According to BEEF-vdW, the neutral point defect V$_\text{Pd}$ (site 1 of 2) in MgPtPd$_{4}$ (space group Cmmm, No. 65) (36 atoms per supercell, pure elements as reference) (remark: doubtful: it includes the strain energy of another functional's geometry) has an E$_{f}$ of 1.1 eV.